First-principles data

t-Te, (0001) facet, t_film = 11.9 Å by WC -> ionisation energy 5.30 eV [experiment: Te (P3121): ionisation energy = 4.9 eV (sum of gap and electron affinity)]